Computed values

According to HSE06 with spin–orbit coupling, monoclinic PtGeSe3 (space group #12) has a 600 K thermoelectric power (TEP) without doping of -462 μV K⁻¹. According to r2SCAN with spin–orbit coupling, Ca2VN3 (space group C2/c) has an intrinsic thermopower along the third most conductive direction at 900 K of -24 μV K⁻¹.